ScNiIn$_5$ (#123) by r2SCAN => modulus of elasticity in shear 24.8 GPa, Young's modulus of elasticity 66.9 GPa, Poisson coefficient 0.35, calculated density 7.58 g/cm3, K 74.5 GPa, universal elastic anisotropy (A$_U$) 1.3
CrMnIr6 (P-6m2) by r2SCAN => modulus of elasticity in shear 155 GPa, Young's modulus of elasticity 395 GPa, Poisson coefficient 0.28, calculated density 19 g/cm3, K 293 GPa, universal elastic anisotropy (A$_U$) 0.28
C$_{16}$H$_{20}$S$_2$Si$_2$ (#14) by r2SCAN+rVV10 => modulus of elasticity in shear 5.9 GPa, Young's modulus of elasticity 14.9 GPa, Poisson coefficient 0.26, calculated density 1.31 g/cm3, K 9.4 GPa, universal elastic anisotropy (A$_U$) 1.9
CoIr (Pnma) by r2SCAN => modulus of elasticity in shear 124 GPa, Young's modulus of elasticity 323 GPa, Poisson coefficient 0.30, calculated density 16.5 g/cm3, K 266 GPa, universal elastic anisotropy (A$_U$) 0.10
Sc4NiZn2Ga (R-3m) by r2SCAN => modulus of elasticity in shear 49.0 GPa, Young's modulus of elasticity 125 GPa, Poisson coefficient 0.27, calculated density 5.14 g/cm3, K 90.7 GPa, universal elastic anisotropy (A$_U$) 0.73
ordered MgTe$_{0.25}$Se$_{0.75}$ (#160) by r2SCAN+rVV10 => modulus of elasticity in shear 16.0 GPa, Young's modulus of elasticity 43.1 GPa, Poisson coefficient 0.35, calculated density 3.45 g/cm3, K 46.9 GPa, universal elastic anisotropy (A$_U$) 1.2
CuCrSnSe4 (Imma) by r2SCAN => modulus of elasticity in shear 35.1 GPa, Young's modulus of elasticity 90.6 GPa, Poisson coefficient 0.29, calculated density 5.91 g/cm3, K 72.1 GPa, universal elastic anisotropy (A$_U$) 0.34; vs experiment: CuCrSnSe4 (cubic, Fd-3m): density 5.94 g/cm³ (experimental density)
PtCu3 (I4/mmm) by r2SCAN => modulus of elasticity in shear 56.8 GPa, Young's modulus of elasticity 155 GPa, Poisson coefficient 0.36, calculated density 12.8 g/cm3, K 189 GPa, universal elastic anisotropy (A$_U$) 1.4
Sc$_2$VO$_5$ (#33) by r2SCAN+U => modulus of elasticity in shear 86.8 GPa, Young's modulus of elasticity 225 GPa, Poisson coefficient 0.30, calculated density 4.16 g/cm3, K 181 GPa, universal elastic anisotropy (A$_U$) 0.20
Y$_4$Mg$_3$Ir (#123) by r2SCAN => modulus of elasticity in shear 25.3 GPa, Young's modulus of elasticity 65.6 GPa, Poisson coefficient 0.30, calculated density 5.05 g/cm3, K 51.4 GPa, universal elastic anisotropy (A$_U$) 2.3
ScPdZn$_3$ (#221) by r2SCAN => modulus of elasticity in shear 46.2 GPa, Young's modulus of elasticity 121 GPa, Poisson coefficient 0.31, calculated density 7.18 g/cm3, K 107 GPa, universal elastic anisotropy (A$_U$) 2.0
PtCr$_2$O$_6$ (#58) by r2SCAN+U => modulus of elasticity in shear 85.4 GPa, Young's modulus of elasticity 219 GPa, Poisson coefficient 0.28, calculated density 6.98 g/cm3, K 154 GPa, universal elastic anisotropy (A$_U$) 0.97
HgGeSe (#156) by r2SCAN+rVV10 => modulus of elasticity in shear 6.5 GPa, Young's modulus of elasticity 17.8 GPa, Poisson coefficient 0.37, calculated density 7.14 g/cm3, K 20.2 GPa, universal elastic anisotropy (A$_U$) 12
Mg$_7$In$_5$ (#12) by r2SCAN => modulus of elasticity in shear 11.7 GPa, Young's modulus of elasticity 32.3 GPa, Poisson coefficient 0.38, calculated density 4.46 g/cm3, K 44.2 GPa, universal elastic anisotropy (A$_U$) 0.70
Y6Bi2Sb3Te (C2/m) by r2SCAN+rVV10 => modulus of elasticity in shear 40.5 GPa, Young's modulus of elasticity 101 GPa, Poisson coefficient 0.24, calculated density 6.66 g/cm3, K 64.5 GPa, universal elastic anisotropy (A$_U$) 1.1
BaCu$_2$Al$_5$ (#71) by r2SCAN => modulus of elasticity in shear 60.2 GPa, Young's modulus of elasticity 143 GPa, Poisson coefficient 0.19, calculated density 4.43 g/cm3, K 75.1 GPa, universal elastic anisotropy (A$_U$) 0.09
Tm$_5$Si$_2$Sb$_2$ (#64) by r2SCAN => modulus of elasticity in shear 43.3 GPa, Young's modulus of elasticity 107 GPa, Poisson coefficient 0.24, calculated density 8.56 g/cm3, K 68.6 GPa, universal elastic anisotropy (A$_U$) 0.47
CaCePa$_2$O$_8$ (#119) by r2SCAN => modulus of elasticity in shear 77.1 GPa, Young's modulus of elasticity 205 GPa, Poisson coefficient 0.33, calculated density 8.16 g/cm3, K 196 GPa, universal elastic anisotropy (A$_U$) 1.2
TiNi$_3$Ge$_2$ (#194) by r2SCAN => modulus of elasticity in shear 67.8 GPa, Young's modulus of elasticity 181 GPa, Poisson coefficient 0.33, calculated density 8.14 g/cm3, K 181 GPa, universal elastic anisotropy (A$_U$) 0.14
Gd$_3$Y$_5$O$_{12}$ (#1) by r2SCAN => modulus of elasticity in shear 63.0 GPa, Young's modulus of elasticity 165 GPa, Poisson coefficient 0.31, calculated density 6.04 g/cm3, K 146 GPa, universal elastic anisotropy (A$_U$) 0.11
Sc$_2$ZrPtO (#123) by r2SCAN => modulus of elasticity in shear 70.4 GPa, Young's modulus of elasticity 183 GPa, Poisson coefficient 0.30, calculated density 7.99 g/cm3, K 154 GPa, universal elastic anisotropy (A$_U$) 0.34
Ca$_3$Zn$_3$Si (#12) by r2SCAN => modulus of elasticity in shear 26.3 GPa, Young's modulus of elasticity 66.3 GPa, Poisson coefficient 0.26, calculated density 3.52 g/cm3, K 45.7 GPa, universal elastic anisotropy (A$_U$) 0.23
GdPdP (#194) by r2SCAN => modulus of elasticity in shear 49.3 GPa, Young's modulus of elasticity 130 GPa, Poisson coefficient 0.32, calculated density 8.50 g/cm3, K 116 GPa, universal elastic anisotropy (A$_U$) 0.19
La4CuMn3O12 (P-1) by r2SCAN+U => modulus of elasticity in shear 63.9 GPa, Young's modulus of elasticity 170 GPa, Poisson coefficient 0.33, calculated density 6.81 g/cm3, K 163 GPa, universal elastic anisotropy (A$_U$) 0.26
Cu2IrO6 (Pnnm) by r2SCAN => modulus of elasticity in shear 60.1 GPa, Young's modulus of elasticity 154 GPa, Poisson coefficient 0.28, calculated density 7.35 g/cm3, K 102 GPa, universal elastic anisotropy (A$_U$) 0.91
LiInW$_2$O$_8$ (lithium indium tungstate) (#15) by r2SCAN => modulus of elasticity in shear 51.9 GPa, Young's modulus of elasticity 133 GPa, Poisson coefficient 0.28, calculated density 7.41 g/cm3, K 98.5 GPa, universal elastic anisotropy (A$_U$) 0.70; vs experiment: density 7.42 g/cm³ (X-ray density, X-ray diffraction)
La$_2$Ni$_3$CuGe$_4$ (#115) by r2SCAN => modulus of elasticity in shear 58.5 GPa, Young's modulus of elasticity 150 GPa, Poisson coefficient 0.29, calculated density 7.76 g/cm3, K 117 GPa, universal elastic anisotropy (A$_U$) 0.35
CoSb$_2$F$_{12}$ (cobalt(II) hexafluoroantimonate) (#2) by r2SCAN+U+rVV10 => modulus of elasticity in shear 19.1 GPa, Young's modulus of elasticity 46.8 GPa, Poisson coefficient 0.23, calculated density 4.59 g/cm3, K 27.8 GPa, universal elastic anisotropy (A$_U$) 0.46
TmZn$_{12}$ (#139) by r2SCAN => modulus of elasticity in shear 62.0 GPa, Young's modulus of elasticity 153 GPa, Poisson coefficient 0.24, calculated density 8.16 g/cm3, K 96.6 GPa, universal elastic anisotropy (A$_U$) 0.17
Nb$_3$WMn$_8$ (#156) by r2SCAN => modulus of elasticity in shear 105 GPa, Young's modulus of elasticity 244 GPa, Poisson coefficient 0.16, calculated density 8.69 g/cm3, K 120 GPa, universal elastic anisotropy (A$_U$) 0.03
Y$_{10}$Sn$_3$Te$_3$ (#189) by r2SCAN => modulus of elasticity in shear 38.8 GPa, Young's modulus of elasticity 97.0 GPa, Poisson coefficient 0.25, calculated density 6.05 g/cm3, K 63.9 GPa, universal elastic anisotropy (A$_U$) 0.11
AgBi$_2$Cl$_8$ (#2) by r2SCAN+rVV10 => modulus of elasticity in shear 3.9 GPa, Young's modulus of elasticity 10.5 GPa, Poisson coefficient 0.35, calculated density 4.07 g/cm3, K 9.4 GPa, universal elastic anisotropy (A$_U$) 4.4